DFT results

CdHg4Se5 [I-4m2], (100) surface, 6.6 Å film
functional: PBE
surface energy γ: 0.18 J/m2

(110)-oriented rock-salt TiC surface, film thickness 6.1 Å
functional: LDA
remark: doubtful: it includes the strain energy of another functional's geometry
surface energy γ: 3.95 J/m2
expt.: TiC (Fm-3m): mean surface energy = 1.19 J/m² (polycrystal)

(110)-oriented rock-salt InTe surface, film thickness 15.6 Å
functional: PET-OMat-S (machine-learned potential)
surface energy γ: 0.24 J/m2

CoNiSi4 [Pmmn], (100) surface, 5.7 Å film
functional: LDA
remark: doubtful: it includes the strain energy of another functional's geometry
surface energy γ: 1.94 J/m2

manganese boride Mn$_2$B [I4/mcm], (101)-oriented surface, film thickness 6.4 Å
functional: PBE
remark: doubtful
surface energy γ: 3.51 J/m2

(10-10)-oriented Hf$_2$ZrCN$_2$ surface [P-3m1], film thickness 5.6 Å
functional: PBE
remark: doubtful: it includes the strain energy of another functional's geometry
surface energy γ: 2.86 J/m2

(10-10)-oriented hcp Ag surface [P6$_3$/mmc], film thickness 12.3 Å
functional: WC
remark: doubtful: it includes the strain energy of another functional's geometry
surface energy γ: 1.02 J/m2
expt.: Ag (Fm-3m): mean surface energy = 1.14 J/m² (crystal-vapour)

ruthenium cobalt zinc germanide RuCoZnGe [F-43m], (110)-oriented surface, film thickness 8.2 Å
functional: MACE-MPA-0 (machine-learned potential)
surface energy γ: 1.39 J/m2

hcp Al [P63/mmc], (10-10) surface, 9.8 Å film
functional: PBE
remark: doubtful: it includes the strain energy of another functional's geometry
surface energy γ: 0.82 J/m2
expt.: Al (Fm-3m): mean surface energy = 0.98 J/m² (solid-vapor surface)

CsNbF6 [R-3], (11-20) surface, 8.0 Å film
functional: PBEsol
surface energy γ: 0.07 J/m2

(110)-oriented TiGeSi surface [F222], film thickness 4.2 Å
functional: PET-MAD-S 1.6 (machine-learned potential)
surface energy γ: 1.80 J/m2

Mg2CdZnS4 [R-3m], (11-20) surface, 5.5 Å film
functional: PBEsol
surface energy γ: 0.95 J/m2

indium gallium telluride InGaTe$_5$ [I-4], (100)-oriented surface, film thickness 7.9 Å
functional: PET-OMat-S (machine-learned potential)
surface energy γ: 0.13 J/m2

osmium ruthenium boride OsRuB$_4$ [Pmm2], (110)-oriented surface, film thickness 9.7 Å
functional: PBEsol
surface energy γ: 2.36 J/m2

(100)-oriented intermetallic Ga$_2$Ta$_3$ surface [P4/mbm], film thickness 6.8 Å
functional: PET-OMAD-S (machine-learned potential)
surface energy γ: 2.78 J/m2

(100)-oriented Si$_3$CGe$_2$ surface [Imm2], film thickness 9.0 Å
functional: PBEsol
surface energy γ: 1.09 J/m2

1T-LiTiS2 [P-3m1], (10-10) surface, 11.7 Å film
functional: PBE
remark: doubtful: it includes the strain energy of another functional's geometry
surface energy γ: 0.53 J/m2

(001)-oriented rutile-type MnF$_2$ surface, film thickness 8.3 Å
functional: CHGNet 0.3.0 (machine-learned potential)
remark: not the ground state
surface energy γ: 0.52 J/m2

platinum indium arsenide Pt$_2$InAs [Pmn2$_1$], (100)-oriented surface, film thickness 3.7 Å
functional: PBE
remark: doubtful: it includes the strain energy of another functional's geometry
surface energy γ: 0.65 J/m2

indium gallium arsenide InGaAs$_2$ [R3m], (11-20)-oriented surface, film thickness 10.6 Å
functional: PET-OMAD-S (machine-learned potential)
surface energy γ: 0.53 J/m2

(110)-oriented intermetallic CoNiCu surface [I4mm], film thickness 7.0 Å
functional: PBE
remark: doubtful: it includes the strain energy of another functional's geometry
surface energy γ: 2.34 J/m2

(11-20)-oriented GeSnC$_2$ surface [R3m], film thickness 6.8 Å
functional: PBEsol
remark: doubtful: it includes the strain energy of another functional's geometry
surface energy γ: 0.96 J/m2

(11-20)-oriented intermetallic PdAuAl$_4$ surface [R-3m], film thickness 8.5 Å
functional: PET-OMAD-S (machine-learned potential)
surface energy γ: 1.34 J/m2

(100)-oriented intermetallic Fe$_3$Co surface [Pmma], film thickness 5.9 Å
functional: PBEsol
surface energy γ: 2.79 J/m2

WGeSi [I4mm], (110) surface, 6.9 Å film
functional: PBEsol
surface energy γ: 2.20 J/m2

(110)-oriented intermetallic RuNiGaAl surface [P4mm], film thickness 6.3 Å
functional: PBEsol
surface energy γ: 1.91 J/m2

(001)-oriented anatase-type ZrO$_2$ surface, film thickness 5.4 Å
functional: MACE-MPA-0 (machine-learned potential)
surface energy γ: 1.08 J/m2
expt.: ZrO2 (amorphous): mean surface energy = 0.7 J/m² (surface enthalpy, derived from experimental data)

white tin (Sn), (001)-oriented surface, film thickness 8.7 Å
functional: r2SCAN
surface energy γ: 0.61 J/m2
expt.: Sn (I41/amd): mean surface energy = 0.673 J/m² (at melting point, in vacuum, zero creep)

Mg4ZnO5 [C2/m], (100) surface, 8.6 Å film
functional: r2SCAN
surface energy γ: 3.35 J/m2

(010)-oriented Si$_2$GeC surface [Cm], film thickness 6.9 Å
functional: PET-OMAD-S (machine-learned potential)
surface energy γ: 0.93 J/m2

(100)-oriented AuCd-type MoPt surface, film thickness 11.3 Å
functional: MEAM (force field)
surface energy γ: 2.29 J/m2

wurtzite ZnS [P63mc], (10-10) surface, 6.7 Å film
functional: LDA
remark: doubtful: it includes the strain energy of another functional's geometry
surface energy γ: 0.65 J/m2